Computed values

Within DFT-r2SCAN, the (10-10) ScZnIn surface (P-62m, #189) (19.7 Å film) is found to have a theoretical bandgap energy of 0.00 eV. The Cd_Ti defect in barium titanate (Amm2, #38) (1 in 8) was studied in r2SCAN+D3(BJ)-ATM (remark: doubtful: it includes the strain energy of another functional's geometry), where its energy of substitution equals 9.91 eV. C11b Cr2Al (I4/mmm) was studied in r2SCAN+rVV10, where its N(E) within ~0.4 eV of E_F equals 0.717 states/eV per atom. Within AM05, Ba5V5O14 (P-3m1) (remark: doubtful: it includes the strain energy of another functional's geometry) is found to have an E_f of -2.80 eV/atom.